Computed values

With r2SCAN, we obtain for AlInHf4C2 (space group P-6m2, no. 187) a mean interband ε2 from 800 to 2500 nm of 19.